First-principles data

formula, space group, case, functional, result
zinc-blende ZnS, F-43m, "vacancy of Zn next to a vacancy of Zn, charge -2, atom: S with 1 S at 2.13 Å and 2 Zn at 2.38 Å, 1.7 Å from the defect", r²SCAN, ground-state q_Bader(S) -0.41 e; Δq_Bader(S) relative to the pristine bulk 0.53 e
clean Ge(100)-p(2×2) with buckled dimers, -, "S atom (bonded to 2 H, and to Ge of the surface) of intact adsorbed H2S, areal coverage of 0.78 per square nanometer", r²SCAN on r²SCAN+rVV10 geometries, ground-state partial charge on S from Bader analysis 0.05 e
monoclinic hafnium dioxide, -, "S_O-S_O complex, charge +2, on the O site with 3 Hf at 2.04 to 2.14 Å, atom: S with 1 S at 2.07 Å and 5 Hf at 2.42 to 3.32 Å, part of the defect", r²SCAN, ground-state q_Bader(S) -0.65 e